First-principles data

PET-OMat-S (machine-learned potential) run on orthorhombic TaMoAuPt in Pmmm finished: bulk modulus = 220 GPa